Within r²SCAN, As2In3N (P3m1) is found to have a cell parameter a of 4.054 Å, a lattice constant c of 10.07 Å, a theoretical density of 5.887 g cm⁻³ and a mean distance to the closest neighbouring atom of 2.406 Å.